Simulation summary

Cr³⁺ in Rb2NaScCl6 by VASP and PySCF (embedded CASSCF) -> ²E excitation energy 2.372 eV, ⁴T_2 absorption energy 1.509 eV, emission energy Eem 1.202 eV
Cr³⁺ in Rb2NaAlF6 by our DFT code and PySCF (periodic CASCI) -> ²E excitation energy 1.953 eV, ⁴T_2 absorption–emission Stokes shift 0.396 eV, emission energy Eem 1.462 eV
K2NaAlF6:Cr³⁺ at 8 GPa by embedded-cluster CASCI(3,5) on r2SCAN orbitals -> ²E excitation energy 1.961 eV, ⁴T_2 absorption–emission Stokes shift 0.297 eV, emission energy Eem 1.770 eV
Rb2NaGaF6:Cr³⁺ under a pressure of 4.7 GPa by our DFT code and PySCF (periodic CASCI) -> ²E excitation energy 1.948 eV, ⁴T_2 absorption energy 1.921 eV, emission energy Eem 1.543 eV
Cs2KInCl6:Mo³⁺ at 3 GPa by VASP and PySCF (embedded CASSCF) -> ²E excitation energy 1.725 eV, ⁴T_2 absorption energy 2.748 eV, ⁴T_2 absorption–emission Stokes shift 0.483 eV, emission energy Eem 1.725 eV
Cs2NaInBr6:Mo³⁺ under a pressure of 1 GPa by our DFT code and PySCF (periodic CASCI) -> ²E excitation energy 1.123 eV, ⁴T_2 absorption energy 2.321 eV, ⁴T_2 absorption–emission Stokes shift 0.483 eV, emission energy Eem 1.123 eV
K2NaGaF6:Cr³⁺ under a pressure of 2 GPa by our DFT code and PySCF (periodic CASCI) -> ²E excitation energy 1.957 eV, ⁴T_2 absorption energy 1.904 eV, ⁴T_2 absorption–emission Stokes shift 0.371 eV, emission energy Eem 1.533 eV
Cs2KInF6:Cr³⁺ under a pressure of 7 GPa by embedded-cluster CASCI(3,5) on r2SCAN orbitals -> ²E excitation energy 1.969 eV, ⁴T_2 absorption–emission Stokes shift 0.337 eV, emission energy Eem 1.456 eV